First-principles data

Task: estimate the PBEsol+D3(BJ) result for a HgZn2Te3(010) slab (space group Cc) (t_film = 13.2 Å).
Answer: conduction band minimum below the vacuum level 3.89 eV